trigonal Lu$_{3}$P$_{2}$S (P-3m1), (10-12) surface plane by r²SCAN (remark: on (10−12), N next to Lu, H to Lu and P) -> barrier to splitting adsorbed NH3 in r2SCAN 1.32 eV, barrier to splitting gaseous NH3 in r2SCAN 0.25 eV, energy of NH3's fragments side by side in r2SCAN 0.23 eV, transition-state energy for splitting NH3 in r2SCAN 0.252 eV
trigonal CaMg$_{2}$Sb$_{2}$ (P-3m1) by G0W0@r²SCAN -> calculated band gap by G0W0 1.85 eV
SrNbO3 (Pnma), (101) surface by r²SCAN (remark: perhaps lowered by a distortion) -> surface energy 1.40 J/m2
monoclinic Ca$_{2}$Pt$_{2}$Ge (C2/c), (11-1) surface plane by DFT-LDA -> surface energy 1.06 J/m2
monoclinic TbFeSi$_{2}$ (P2$_{1}$/m) by r²SCAN -> volume 16.3 Å³/atom
orthorhombic ScPd$_{6}$Ga (Cmmm) by r²SCAN -> shear modulus 37 GPa, Young's modulus 103 GPa
trigonal Pb$_{2}$Bi$_{2}$Po$_{5}$ (P-3m1) by HSE -> calculated least direct gap 0.38 eV
orthorhombic CdAlSbTe (Pmn2$_{1}$), (010) surface plane by r²SCAN -> surface energy 0.24 J/m2
InSe (Pnnm) by r²SCAN+rVV10 -> energy of formation -0.64 eV/atom; vs observed: InSe (phase not stated): formation enthalpy = -28 kcal/mol, or -0.607 eV/atom (298 K)
MgGa2SnAs4 (I-4), (100) surface by r²SCAN (remark: on (100), next to Mg and Sn) -> barrier to splitting gaseous H2 in r2SCAN 0.72 eV, barrier to splitting adsorbed H2 in r2SCAN 0.82 eV, transition-state energy for splitting H2 in r2SCAN 0.72 eV, energy of H2's fragments side by side in r2SCAN 0.33 eV
monoclinic Ca$_{2}$Cl$_{3}$F (C2/c) by r²SCAN+rVV10 -> volume 21.1 Å³/atom
rhombohedral Y$_{3}$BiO$_{6}$ (R-3) by G0W0@r²SCAN -> calculated band gap by G0W0 4.40 eV
tetragonal CuPN$_{2}$ (I-42d) by r²SCAN -> depth of the self-trapped hole's level 0.33 eV, hole self-trapping energy 0.10 eV
tetragonal Ba$_{3}$SnO$_{5}$ (I4/mcm) by r²SCAN -> density 6.10 g/cm³, energy above competing phases 110 meV/atom, cohesive energy 5.13 eV/atom
cubic TiV$_{2}$O$_{4}$ (Fd-3m), (310) surface plane by r²SCAN+U+rVV10 -> ionization energy 3.76 eV
trigonal Hf$_{6}$Nb$_{30}$C$_{37}$ (P-31m), without spin polarization by r²SCAN -> volume 11.4 Å³/atom